We ran PW91 on CdMnTe2 (Cm) (+1.5% uniaxial strain along [010], other dimensions held) and found that its net spin moment is 0.00 μB per atom.
We ran RPBE on SnMnO₄ (Cmmm, no. 65) and found that its net spin moment is 0.50 μB per atom.
When neodymium oxytelluride (P3̄m1, no. 164) is calculated with PBEsol, the net spin moment is 1.20 μB per atom.
We ran r2SCAN on CoTi (Pm3̄m, no. 221) ((001)-plane biaxial strain: +1.5%, cell clamped out of plane) and found that its net spin moment is 0.43 μB per atom.
When C15 Co₂Ta (Fd3̄m, no. 227) (+3.6% [001] uniaxial strain) is calculated with LDA, the net spin moment is 0.17 μB per atom.
We ran LDA (VWN) on Mn2PtGa (Pmmm) and found that its net spin moment is 0.00 μB per atom.
We ran LDA (VWN) on hexagonal gadolinium oxide and found that its net spin moment is 2.80 μB per atom.
We ran PBE on SnMn₃C (Pm3̄m, no. 221) and found that its net spin moment is 0.63 μB per atom. In experiments on SnMn3C (Pm-3m), the saturation moment per atom is 0.42 μB (perovskite, ferromagnetic, per Mn atom).
We ran PBEsol on fcc nickel (under an applied pressure of 4.5 GPa) and found that its net spin moment is 0.61 μB per atom. In the lab, Ni (fcc, Fm-3m) at ambient pressure shows a saturation moment per atom of 0.61 μB.
When FeYTe₃ (Pm3̄m, no. 221) is calculated with LDA (remark: doubtful), the net spin moment is 0.30 μB per atom.
When chromium nitride (P6₃/mmc, no. 194) (in the MoN lattice) is calculated with r2SCAN, the net spin moment is 1.50 μB per atom.
When VGaCGe (P3m1, no. 156) is calculated with PBEsol, the net spin moment is 0.18 μB per atom.
We ran vdW-DF-cx on CoFeC₂ (Pmc2₁, no. 26) and found that its net spin moment is 0.71 μB per atom.
When copper gallium oxide (P3m1, no. 156) (under an applied pressure of 4 GPa) is calculated with RPBE+D3 (remark: doubtful: the run may have ended in a false, metastable or unconverged electronic or spin state), the net spin moment is 0.00 μB per atom.
We ran r2SCAN on Ti₂Co₂SiGe (P6̄m2, no. 187) and found that its net spin moment is 0.86 μB per atom.
We ran PBE on ordered MnGa₀.₆Al₀.₄ (C2/m, no. 12) ((010)-layered antiferromagnetic order) and found that its net spin moment is 0.00 μB per atom.